First-principles data

formula & space group & system & method & remark & result \\
\hline
MgPb5Se6 & R32 & - & r²SCAN0 & - & absorption edge at α = 10 μm⁻¹ 2.942 eV; optical reflectance for 589 nm light 25.49 %; index of refraction n for 589 nm light 3.040; optical constant k at λ = 589 nm 0.000; index of refraction n for 193 nm light 1.588; optical constant k at λ = 193 nm 2.443 \\
HfZrTiSe6 & Cm & -1% uniaxial strain along [100] & HSE06+D3 & - & atomic volume 24 Å3/atom \\
monoclinic C$_{10}$H$_9$NO$_2$ & P2$_1$, #4 & pressure: 2 GPa & r²SCAN+D3(BJ) & without LO-TO splitting & highest optical phonon frequency at Γ 3231 1/cm \\
trigonal NiPt$_2$Co$_3$ & P3m1, #156 & - & optB86b-vdW & doubtful: it includes the strain energy of another functional's geometry & ΔE$_f$ 0.0 eV/atom \\